Calculated properties

zincite (ZnO), (Si_Zn + H_i) complex
functional: PBE0
binding energy of the complex ((Si_Zn-H_i)[3+] from Si_Zn[2+] + H_i[+], energy released on pairing): -0.92 eV

Ba2GeTe2Se2 [P21/m], point defect F_Te, site 2e at 0.61 0.25 0.91, in the growth that favours it most
functional: r2SCAN+rVV10 with HSE06 band edges
energy of formation for net charge +1 with the electron chemical potential at the VBM: 0.76 eV
energy of formation for net charge 0 with the electron chemical potential at the VBM: 1.48 eV
energy of formation for net charge -1 with the electron chemical potential at the VBM: 2.24 eV